HfFe5 [No. 216], -1% biaxial strain in the (001) plane
functional: r²SCAN
V/N: 13.2 Å³/atom

Ti2CoAl3 [No. 194]
functional: GAM
V/N: 14.6 Å³/atom

MgCdY6Si4 [P4/mmm]
functional: HSE12
V/N: 23.3 Å³/atom

Mg2Al [P21/m]
functional: SevenNet-l3i5 (machine-learned potential)
V/N: 20.9 Å³/atom